Calculated properties

Calculations on C4 Mo1 Ti4 W1 [Pm, no. 6] with mBEEF yield a DOS within ~0.2 eV of E_F of 0.287 states/eV per atom.
With PET-OMat-S (machine-learned potential), we obtain for Ga4 Mn1 [Im-3m, no. 229] (+2% isotropic strain within the (001) plane) a cell volume per atom of 18.1 Å³/atom.
With PBEsol, we obtain for Cs2 Ge1 S3 [C2/m, no. 12] a directional harmonic mean hole mass ⟨1/m_h*⟩⁻¹ of 1.718 mₑ, a polycrystalline shear modulus in the Voigt-Reuss-Hill approximation of 6.34 GPa, a Young's modulus (Voigt–Reuss–Hill average) of 16.72 GPa, a frequency of the highest optical mode at Γ in the computed cell of 421.2 cm^-1, a Hill-averaged Poisson ratio of 0.319 and a polycrystalline P-wave velocity of 2.569 km/s.
With HSE06, we obtain for C1 Mg1 Sc1 Sn1 Ti1 [Pmmm, no. 47] (uniaxial [010] strain of +2.25%) a cell volume per atom of 17.0 Å³/atom.
Calculations on Ag1 Al3 Li2 Te6 [P31m, no. 157] with r2SCAN yield a CBM effective mass of 0.32 mₑ.
With PBEsol, we obtain for Ga5As4Sb [R3m] an elastic modulus C44 of 34.74 GPa, a Hill-averaged Poisson ratio of 0.253, an empirically estimated Vickers hardness of 5.718 GPa, a polycrystalline P-wave velocity of 4.620 km/s, a transverse wave speed c_T in a polycrystalline solid of 2.656 km/s and a Debye temperature Θ_D from the average sound velocity of 305.2 K.
Calculations on Ag3 Bi1 Cd2 O6 [C2/m, no. 12] (-2% isotropic strain within the (010) plane) with r2SCAN yield a unit-cell parameter a of 5.718 Å, a b-axis lattice constant of 10.37 Å, a lattice parameter c of 6.553 Å, a density of 7.661 g/cm3, a nearest-neighbor distance averaged over all atoms of 2.085 Å and a minimum first-shell distance around Bi of 2.101 Å.
Calculations on Al2 In1 N4 Sc1 [R3m, no. 160] (+0.5% isotropic strain within the (0001) plane) with GAM yield a cell volume per atom of 10.5 Å³/atom.